Computed values

According to HSE06 hybrid DFT, AlN (wurtzite), Zn content 6.25% and W content 2.08% of cation sites (relaxed lattice parameters and positions (zero stress), one Al$_{44}$Zn$_3$WN$_{48}$ SQS, no configurational averaging) (remark: this method missed its lab check) has a computed energy gap (counting any defect levels) of 2.90 eV. According to r2SCAN + SOC, LiRuIn2 (space group Fm-3m) (remark: not checked against measurements) has a product of bulk resistivity and electron mean free path, ρ₀λ, for constant mean free path of 10.0 ×10⁻¹⁶ Ω m². According to r2SCAN meta-GGA, a Ga atom (bonded to 5 O; to 6 O without the defect; 2.21 Å from the defect) at an O vacancy holding one H (charge +1; as H on metal; the missing O was bonded to 2 In, 1 Ga and 1 Zn; nearest metals In at 2.1 Å, Zn at 2.2 Å, Ga at 2.2 Å, In at 2.8 Å and Ga at 3.3 Å) in amorphous InGaZnO4 (cooled at 3 K/ps) (remark: such values missed their lab check; a learned potential made the glass; includes a lasting rearrangement of the glass) has a C_Q(⁷¹Ga) of -13.6 MHz and an EFG tensor asymmetry of 0.81. At the r2SCAN+rVV10 level, a free-standing (011) film of 8 cation layers cut from non-polar orthorhombic (Pbcn) ZrO2 (indexed on a 5.0 × 5.6 × 5.2 Å cell, bare) (remark: not checked against measurements) shows a relative energy of the parent bulk polymorph, referenced to bulk monoclinic P21/c of 142.5 meV per cation. At the r2SCAN+rVV10 level, the reaction HfCp(NMe2)3 → Hf(C5H5)(NMe2)2* + NMe2* (HfCp(NMe2)3 = (cyclopentadienyl)tris(dimethylamido)hafnium) on amorphous HfO$_2$ surface bearing 6.7 OH groups per nm² (A = 1.19 nm² per cell) (remark: not checked against measurements; one patch of a glass that a learned potential made; the path is probably at a poor site) shows an E(adsorbed products) − E(separated reactants), with the surface annealed of -1.46 eV. According to r2SCAN meta-GGA, an O atom (bonded to 3 In and 1 Zn; 2.71 Å from the defect) at interstitial H (charge -1; as H on metal; nearest metals Zn at 1.9 Å, In at 1.9 Å, In at 2.1 Å, In at 3.2 Å and In at 3.3 Å) in amorphous phase of In-Ga-Zn-O with 2:2:1 cation stoichiometry (remark: such values missed their lab check; a learned potential made the glass; usually not the lowest form at this charge) has a C_Q(¹⁷O) of 1.87 MHz and an EFG tensor asymmetry of 0.73. At the CCSD(T)//ωB97X-D3(BJ) level, the gas-phase abstraction InF3 + SiH3 → InF2 + SiH3F shows an enthalpy of reaction at 298 K of -195.9 kJ mol⁻¹. According to DD-r2SCAN, W at the Hf position adjacent to F at the O position in ordered Hf$_{0.5}$Zr$_{0.5}$O$_2$ (space group Pc, No. 7) (ordered phase of the alloy, minimum-energy defect configuration at each q) (remark: the supercell may bias an open shell's anisotropy; not checked against measurements) has a formation energy shift per percent of tensile biaxial (001) strain, q = +1, at E$_F$ = E$_V$ of 36 meV/% and a slope of defect formation energy vs. tensile strain, uniaxial stress along [100], charge +1, Fermi level at the valence band edge of -1 meV/%. According to r2SCAN-D4//PBE0-D3(BJ), the gas-phase reaction Zr(CH2SiMe3)(NMe2)3 → Zr(NMe2)3 + CH2SiMe3 (remark: not checked against measurements) has a bond strength as the dissociation enthalpy at T = 298 K of 296.4 kJ mol⁻¹. At the r2SCAN+rVV10 level, a BaTiO$_3$(001) thin-film capacitor (polar tetragonal P4mm phase) with TiN(001) electrodes at zero bias (short circuit) (16 cation planes thick, ending in TiO2 below and BaO above, rock-salt TiN strained to fit the film, abrupt single-domain model, polarized toward the top interface, planes counted from the interface that the polarization points away from) (remark: not checked against measurements; the electrode is strained by up to 6.1%) shows an out-of-plane polar cation–anion displacement δ$_z$ in cation plane 1 of 0.13 angstrom, an out-of-plane polar cation–anion displacement δ$_z$ in cation plane 2 of 0.10 angstrom, an out-of-plane polar cation–anion displacement δ$_z$ in cation plane 3 of 0.13 angstrom, an out-of-plane polar cation–anion displacement δ$_z$ in cation plane 4 of 0.11 angstrom, an out-of-plane polar cation–anion displacement δ$_z$ in cation plane 5 of 0.12 angstrom and an out-of-plane polar cation–anion displacement δ$_z$ in cation plane 6 of 0.10 angstrom. According to PBEsol ΔSCF on r2SCAN+rVV10 geometries, a Hf atom (in C6H18HfN3; bonded to 3 N, and to 2 W of the surface) of the adsorbed product of the step Hf(NMe2)4 → Hf(NMe2)3* + NMe2* on bare W(110) (coverage 0.88 per nm²) (remark: its lab check passed, but had no case like this; its calibration, in a metal, may not carry over; the product may have lower forms; less sure for a transition metal in a compound) has a Hf 4f7/2 binding energy (referenced to the Fermi level, calibrated to one measured line) of 14.71 eV. According to r2SCAN meta-GGA, an As interstitial defect in theta-aluminium oxide (space group C2/m, No. 12) (in the lowest-lying minimum on its diffusion path) (remark: a rival form or path lies close; not checked against measurements) has a relaxation volume ΔV$_{rel}$ of the -1 charge state, Fermi energy at the valence band edge of 27.7 Å3 and a ΔV$_{rel}$ (q = -1, E$_F$ = E$_C$) of 20.5 Å3. According to LAK ΔSCF on r2SCAN geometries, an O atom (neighbours In at 2.17 Å (which has 6 O), In at 2.23 Å (5 O), In at 2.23 Å (5 O), In at 2.27 Å (6 O)) in amorphous phase of In-Ga-Zn-O with 10:1:1 cation stoichiometry (quenched sample no. 4, free of defects) (remark: not checked against measurements; a learned potential made the glass) has an oxygen 1s core-level binding energy minus its mean value in the film without defects of -0.48 eV. According to HSE06-D3(BJ)//r2SCAN+rVV10, the reaction Ru(dmbd)(CO)2* + H2 → RuH(CO)2(dmbd·H)* on amorphous Si3N4 with 4.3 NH2 and 4.3 NH per nm², carrying the product of Ru(dmbd)(CO)3 → Ru(dmbd)(CO)2* + CO (A = 1.16 nm² per cell) (remark: not checked against measurements; its edge-sharing tetrahedra may be unusually reactive; one patch of a glass that a learned potential made; the slab has a lower form) has a reaction energy to the adsorbed products, relative to the separated reactants of -0.01 eV. According to B3LYP-D4/C-PCM with no outer waters, the [WF$_7$]⁻ anion in water (capped octahedral, singlet) has a smallest bond length between W and F of 1.898 angstrom and a maximum W–F bond length of 1.918 angstrom. At the binary-encounter-Bethe (BEB) theory on Hartree-Fock orbitals with an ωB97M-V threshold level, gaseous TaF2(OH) (name: difluoro(hydroxo)tantalum) (remark: not checked against measurements; Hartree-Fock's electronic state may differ from DFT's) shows a maximum total ionisation cross section by electron impact of 7.99 Å² and an electron energy at the ionization cross section maximum of 92 eV. At the r2SCAN-D4//PBE0-D3(BJ) level, the gas-phase reaction Pb(NEt2)4 → Pb(NHEt)(NEt2)3 + C2H4 (remark: not checked against measurements) shows a single-step barrier height in enthalpy at 298 K of 201.0 kJ mol⁻¹. At the CCSD(T)//ωB97X-D3(BJ) level, the gas-phase dissociative electron attachment e⁻ + RuF(CO)2 → Ru(CO)2 + F⁻ (remark: not checked against measurements) shows a 0 K thermochemical threshold energy of 1.37 eV. At the RPBE ΔSCF on r2SCAN+rVV10 geometries level, a surface Si atom (bonded to 3 Co and 2 Si, and to O of the adsorbate; level with the adsorbate-free surface's top heavy atom) beside reacted CF3COOH (split into OH (on Co and Si) and C2F3O (on Co and Si)) on bare CoSi2(111), ending in a Si-Co-Si trilayer (coverage 0.91 per nm²) (remark: its lab check passed, but had no case like this; other products may be lower) shows a Si 2p3/2 binding energy (referenced to the Fermi level, calibrated to one measured line) of 99.86 eV and a Si 2p3/2 chemical shift referenced to the substrate's own Si 2p3/2 line of 0.36 eV. At the rev-vdW-DF2 level, an ordered monolayer of the phosphonic acid C8H19O3P (R-PO(OH)2 → RPO3* + H2, R = octyl) on pristine Au(111) (molecules packed at 3.43 per nm², 1 to a cell) (remark: this kind of calculation missed its lab check; without the herringbone reconstruction) shows a film thickness from the topmost atom of the uncoated substrate to the topmost atom of the monolayer, ignoring hydrogen of 9.8 angstrom. At the rev-vdW-DF2 level, the reaction Mo(CH2CHCH2)4(g) + (CH3)2NNH2(g) → Mo(s) + 11/3 CH3CHCH2(g) + CH3NCH2(g) + HCN(g) (remark: this method missed its lab check, putting depositions too far uphill) shows a ΔE$_{rxn}$ (electronic) of -0.12 eV, a reaction Gibbs energy at 200 °C with all gaseous species at partial pressures of 1 bar of -3.89 eV, a reaction Gibbs energy at 300 °C with all gaseous species at partial pressures of 1 bar of -4.61 eV and a reaction Gibbs energy at 400 °C with all gaseous species at partial pressures of 1 bar of -5.32 eV. According to optB88-vdW//rev-vdW-DF2, bond cleavage in CH$_2$C(CH)CH$_2$* yielding CH$_2$C(C)CH$_2$* and H* on the Mo/N-terminated (001) facet of β-phase Mo$_2$N (remark: not checked against measurements; the program warned about an electronic state) has a reaction energy for separately adsorbed reactants and products of -0.09 eV. At the r2SCAN with half a core hole level, an O atom (of a hydroxyl; neighbours In at 2.27 Å (which has 6 O), In at 2.33 Å (6 O); H at 0.978 Å; 0.98 Å from the defect) at interstitial H (charge +1; as a hydroxyl; nearest metals In at 2.6 Å, In at 2.8 Å, In at 2.9 Å, In at 3.2 Å and In at 3.3 Å) in In$_2$O$_3$ in the amorphous state (1 eV broadening, energies calibrated against the measured ZnO peak) (remark: not checked against measurements; a learned potential made the glass) shows an absolute height of the 1st of 2 peaks in the oxygen K-edge absorption spectrum of 0.96 Mb and an absolute height of the 2nd of 2 peaks in the oxygen K-edge absorption spectrum of 1.41 Mb. At the r2SCAN-D4/SMD//B3LYP-D4 level, the aqueous cleavage of the Si-O bond of Si(OH)3-OSi(OH)3 (a cluster model of SiO2) by HF with acetic acid (3 further explicit waters, etchant at 1 mol/L, its parts already together, associative path) (remark: this method missed its lab check) shows a Gibbs free energy of the reactant complex relative to the separated reactants at 25 °C of -0.7 kJ mol⁻¹, a G$_{rel}$ of the 1st TS (forming Si–F bond, 25 °C, zero at separated reactants) of 38.4 kJ mol⁻¹, a free energy of intermediate 1 (adduct) at 25 °C with respect to the separated reactants of 17.2 kJ mol⁻¹, a G$_{rel}$ of the 2nd TS (H transfer, 25 °C, reference: reactants at infinite separation) of 23.9 kJ mol⁻¹, a free energy of intermediate 2 (an adduct) with respect to the isolated reactants at 25 °C of 24.5 kJ mol⁻¹ and a G$_{rel}$ of the 3rd TS (Si-O bond-breaking step, T = 25 °C, zero at isolated reactants) of 35.2 kJ mol⁻¹. According to PBEsol on r2SCAN geometries, vacancy-mediated migration of Cu in moly disilicide (space group I4/mmm, No. 139) (substituting for Mo, as a complex with a vacant Mo site) (remark: not checked against measurements; may not be converged with the cell's size) has a vacancy–solute binding energy, positive for attraction of 0.25 eV. At the HSE06 hybrid DFT level, Pd on a lattice site in c-elemental silicon (charge +1, spin 1/2, about C3v symmetry, nucleus: Si with 4 Si at 2.35 to 2.36 Å, 5.85 Å from the atom with the most spin, mean of 3 alike) (remark: the isotropic part lacks core polarization) shows a weakest principal silicon-29 hyperfine coupling of -4.98 MHz, a median-magnitude eigenvalue of A(²⁹Si) of -5.19 MHz and a largest-magnitude principal value of the ²⁹Si hyperfine tensor of -10.0 MHz. At the transition-state theory on RPBE//r2SCAN+rVV10 level, the etch step CH3Cl(g) → CH3 (on 1 N) + Cl (on 1 Ga) (CH3Cl breaking its C-Cl bond) on unpassivated GaN(10$\bar{1}$0) surface (simulation cell of 0.99 nm²) (remark: not checked against measurements) shows a log₁₀ of the barrier-crossing rate (s⁻¹ per free site) from the gas phase at 250 °C and 1 Torr of -11.2, a log₁₀ of the barrier-crossing rate (s⁻¹ per free site) from the gas phase at 600 °C and 1 Torr of -5.7, a log10(k/s⁻¹) for barrier crossing from the adsorbed state at 25 °C of -13.6 and a log10(k/s⁻¹) for barrier crossing from the adsorbed state at 250 °C of -2.7. According to r2SCAN-D4//ωB97X-D3(BJ), gaseous WOI⁻ (triplet, anion of: iodooxotungsten) (remark: the singlet is spin-contaminated, so the true gap is probably about twice this; a ground state's spin is unsure) has an electronic energy difference (singlet minus triplet) of -0.04 eV. According to r2SCAN+rVV10 on rev-vdW-DF2 geometries, Au/1H-NbS$_2$ free-standing monolayer with one S2 double vacancy, both S atoms of a column removed (one Au atom) (remark: not checked against measurements; leaving the opening costs more; noisy, as this method makes the sheet falsely magnetic) has a ΔE‡ for passage through the sheet, relative to the landing site of 1.38 eV. At the r2SCAN+rVV10 level, halite-structured AlN with a cation-site Mg occupancy of 4.17% and an anion-site O occupancy of 4.17% (relaxed lattice parameters and positions (zero stress), one Al$_{46}$Mg$_2$N$_{46}$O$_2$ SQS, no configurational averaging) shows an average AIM (Bader) charge of Al of 2.54 e, an average AIM (Bader) charge of Mg of 1.72 e, an average AIM (Bader) charge of O of -1.80 e and an average AIM (Bader) charge of N of -2.54 e. According to PBEsol + Landauer transport, the Σ25 (430)[001] symmetric tilt grain boundary in CsCl-type RhAl (remark: the same calculation in r2SCAN missed its lab check on pure metals' clean boundaries) has a specific resistance of 1.96 fΩ m², a mean probability of electron backscattering at the interface of 45.7 % and a Landauer conductance per unit area of 0.2332 ×10¹⁵ S/m². At the PBEsol ΔSCF on r2SCAN+rVV10 geometries level, an Al atom (in AlCl2; bonded to 2 Cl, and to O and Ir of the surface) of reacted AlMeCl2 (split into AlCl2 (on Ir and O) and CH3 (on O)) on Ir(111)-(2×2) with 0.25 ML of O in fcc sites (surface coverage 0.98 nm⁻²) (remark: its lab check passed, but had no case like this; its calibration, in a metal, may not carry over; other products may be lower) shows an Al 2p3/2 binding energy (referenced to the Fermi level, calibrated to one measured line) of 73.19 eV.